According to ωB97M-V//r²SCAN+rVV10, SH on hydroxylated α-Al2O3(0001) with 15.3 bridging OH per nm² (undissociated, 0.73 molecules/nm²) (remark: not checked against measurements) has an E_ad (negative values indicate attraction to the surface) of -0.39 eV.

At the r²SCAN level, a Ga atom (bonded to 4 O at 1.86 to 1.91 Å) in amorphous multicomponent oxide with In, Ga and Zn cations in a mole ratio of 2:1:1 (pristine, quenched model 2) (remark: such values missed their lab check; a learned potential made the glass) shows a quadrupole interaction constant C_Q of the ⁷¹Ga nucleus of 21.1 MHz and a quadrupolar asymmetry parameter η_Q of 0.31.

According to LAK on r²SCAN geometries, the metal with the most spin at an O vacancy holding one H (charge 0; with one electron trapped on metals) in underdense amorphous InGaZnO4 of density 4.75 g/cm³ (remark: not checked against measurements; a learned potential made the glass; the isotropic part lacks core polarization; such forms are almost never the stable ones; some sites may ionize in a larger cell) has an isotropic ¹¹⁵In hyperfine coupling (mean over 9 sites where that is In) of 6048 MHz, a minimum isotropic ¹¹⁵In hyperfine coupling constant among 9 sites where that atom is In of 4222 MHz, a ¹¹⁵In isotropic hyperfine parameter a_iso (upper end of the range over 9 sites where that metal is In) of 7918 MHz, a scatter (1σ) of the isotropic ¹¹⁵In hyperfine coupling (over 9 sites where that is In) of 1301 MHz, an isotropic ¹¹⁵In hyperfine coupling (mean over the 4 sites where it's bonded to 3 O) of 6599 MHz and an isotropic ¹¹⁵In hyperfine coupling (mean over the 3 sites where it's bonded to 4 O) of 5599 MHz.

At the HSE06 ΔSCF on r²SCAN+rVV10 geometries level, an I atom (bonded to Ti; one of 2 alike) of intact adsorbed TiI4 on amorphous SiO2 surface at a coverage of 4.1 OH per nm² (0.69 nm⁻² coverage) (remark: not checked against measurements; one small patch, and a learned potential made the glass; the surface is metastable, as it has a lower form) shows a core-level I 3d5/2 binding-energy shift (relative to I bonded to Ti in gaseous titanium tetraiodide) of -2.02 eV.

According to scalar-relativistic MP2, a single gas-phase pair of neutral La and Ta atoms (lowest state found, impact parameter b = 0, vs. E_cm) (remark: not checked against measurements; lacks spin-orbit coupling, which matters here; far from CCSD(T), as second order isn't enough) has a r_min(E = 1 eV) of 1.883 angstrom, a r_min(E = 3 eV) of 1.822 angstrom, a r_min(E = 10 eV) of 1.688 angstrom and a r_min(E = 30 eV) of 1.504 angstrom.

According to B3LYP-D4/C-PCM, the second transition state in the aqueous cleavage of the Ge-Si bond of Ge(SiH3)(OH)2-SiH3 (a cluster model of SiGe) by HF2⁻ (4 further explicit waters, etchant at 1 mol/L, direct path with no adduct; at this point: 2 H transfers) has a Ge-Si bond distance (bond to the leaving group) of 4.097 angstrom and an absolute value of the imaginary frequency of 894 cm-1.

According to ωB97M-V//ωB97X-D3(BJ), the gas-phase dissociative ionization e⁻ + Al(SiCl3)Cl2 → AlCl2 + SiCl3⁺ + 2 e⁻ (remark: not checked against measurements) has a 0 K thermochemical limit for the reaction of 10.81 eV.

According to r²SCAN-D4//ωB97X-D3(BJ), dissociative electron capture by gaseous SnH3(CF3) to give SnH2(CF3) + H⁻ (remark: not checked against measurements) has a 0 K thermochemical limit for the reaction of 2.42 eV.

At the RPBE on r²SCAN geometries level, an Cu atom inserted into amorphous Cu50Zr50 (starting positions at the largest voids, after relaxation, mean over sites) (remark: not checked against measurements; a learned potential made the glass; other atoms move most in some hops) shows an E_sol(TS) of the lowest-barrier hop, ref. bulk Cu of 0.73 eV.

At the B2GP-PLYP-D3(BJ)//ωB97X-D3(BJ) level, dissociative electron capture by gaseous SF4Cl to give SF3Cl + F⁻ (remark: not checked against measurements) shows a 0 K thermochemical limit for the reaction of -1.54 eV.

According to HSE06, a vacancy of Se next to interstitial H in 2H-WSe2 (space group P63/mmc) (2H polytype, at the measured lattice, charge +1, C3v symmetry, local vibrational mode: the 2nd highest of 2, 2-fold degenerate) has a vibrational frequency in the harmonic approximation of 837 cm-1.

According to r²SCAN, Zn on Si's site in Si2N2O (space group Cmc21) (net spin 3 μB at charge +1 and 2 μB at charge 0, in a metastable form at charge 0) (remark: the spin is unsure) has a mass-weighted lattice relaxation ΔQ between the +1 and 0 charge states of 1.05 amu^½ Å and a largest shift in atomic position between the relaxed +1 and 0 charge states of 0.10 angstrom.